Compound; Space group; Method; Electron band mass [m₀]
LuRbTe₂; No. 166; r²SCAN; 0.44
rock-salt cesium fluoride; -; GGA-PBEsol; 0.40